Calculated properties

## amorphous In-Zn oxide (In:Zn = 2:1), O atom (bonded to 3 In and 1 Zn; 3.57 Å from the defect) at interstitial H (charge -1; as a hydroxyl; nearest metals Zn at 2.4 Å, In at 2.5 Å, Zn at 2.6 Å, In at 2.8 Å and In at 3.1 Å)
HSE06 on r2SCAN geometries results
remark: such values missed their lab check; a learned potential made the glass; metals trap two of the electrons, and in HSE06 such forms are almost never as stable as charge +1; includes a lasting rearrangement of the glass; the sign means little, as η is near 1
quadrupole coupling C_Q of ¹⁷O: -2.63 MHz

## amorphous In-Ga-Zn-O (In:Ga:Zn = 5:1:6), O atom (bonded to 4 In; 3.55 Å from the defect) at interstitial H (charge +1; as a hydroxyl; nearest metals Ga at 2.4 Å, In at 2.6 Å, Zn at 2.9 Å, In at 3.1 Å and In at 3.2 Å)
HSE06 on r2SCAN geometries results
remark: such values missed their lab check; a learned potential made the glass
quadrupole coupling C_Q of ¹⁷O: 3.23 MHz

## amorphous-phase Ga₂O₃, O atom (bonded to 3 Ga; 3.68 Å from the defect) at interstitial H (charge -1; as a hydroxyl; nearest metals Ga at 2.5 Å, Ga at 2.6 Å, Ga at 2.9 Å, Ga at 3.2 Å and Ga at 3.2 Å)
HSE06 on r2SCAN geometries results
remark: such values missed their lab check; a learned potential made the glass; it may ionize in a larger cell; metals trap two of the electrons
quadrupole coupling C_Q of ¹⁷O: 6.51 MHz

## amorphous In-Ga-Zn oxide (In:Ga:Zn = 2:1:3), O atom (bonded to 2 In and 1 Zn; to 2 In and 2 Zn without the defect; 2.03 Å from the defect) at interstitial H (charge +1; as a hydroxyl; nearest metals Zn at 2.2 Å, Zn at 2.4 Å, Zn at 2.4 Å, Zn at 2.5 Å and Zn at 3.2 Å)
HSE06 on r2SCAN geometries results
remark: such values missed their lab check; a learned potential made the glass; includes a lasting rearrangement of the glass
quadrupole coupling C_Q of ¹⁷O: 4.52 MHz

## amorphous In-Zn oxide (In:Zn = 5:1), O atom (bonded to 2 In and 2 Zn at 1.97 to 2.28 Å), defect-free, quenched sample 4
HSE06 on r2SCAN geometries results
remark: such values missed their lab check; a learned potential made the glass; the sign means little, as η is near 1
quadrupole coupling C_Q of ¹⁷O: -3.17 MHz

## amorphous-phase InGaZnO₄, O atom (bonded to 2 Ga and 1 Zn; 2.49 Å from the defect) at an O vacancy with one H 2.4 Å away (charge -1; as H on metal; the missing O was bonded to 3 In and 1 Ga; the metals nearest to the vacant site are Ga at 1.4 Å, In at 1.9 Å, In at 2.1 Å, In at 2.5 Å and Ga at 3.4 Å)
r²SCAN results
remark: such values missed their lab check; a learned potential made the glass; it may ionize in a larger cell; metals trap two of the electrons, and in HSE06 such forms are almost never as stable as charge +1
quadrupole coupling C_Q of ¹⁷O: 5.56 MHz
field-gradient asymmetry η: 0.44

## amorphous In-Ga oxide (In:Ga = 3:1), O atom (bonded to 4 In; 3.51 Å from the defect) at interstitial H (charge +1; as a hydroxyl; nearest metals In at 2.5 Å, In at 2.7 Å, In at 2.9 Å, In at 3.0 Å and In at 3.1 Å)
HSE06 on r2SCAN geometries results
remark: such values missed their lab check; a learned potential made the glass
quadrupole coupling C_Q of ¹⁷O: 1.95 MHz

## amorphous ternary oxide containing indium and zinc in a mole ratio of 1 to 3, O atom (bonded to 4 Zn; 2.80 Å from the defect) at an O vacancy holding one H (charge -1; as H on metal; the missing O was bonded to 3 In and 1 Zn; nearest metals In at 1.6 Å, In at 2.0 Å, Zn at 2.3 Å, In at 2.7 Å and In at 3.6 Å)
HSE06 on r2SCAN geometries results
remark: such values missed their lab check; a learned potential made the glass; it may ionize in a larger cell; metals trap two of the electrons, and in HSE06 such forms are almost never as stable as charge +1
quadrupole coupling C_Q of ¹⁷O: 2.92 MHz